Calculated properties

interstitial O atom in the vicinity of the a-SiO2/a-InGaZnO4 interface, within amorphous InGaZnO4 at 4.7 Å from interface 1, bonding changes from 1 In + 1 O + 1 Zn at charge +2 to 1 Ga + 1 In + 1 Zn at charge -2
functional: TASK
remark: one site in one model; the glass itself may hold the carrier; not converged with the cell's size; its depth differs with its charge; the same calculation in HSE06 missed its lab check
E(+1/0) − E_V, with E_V of amorphous InGaZnO4: 0.34 eV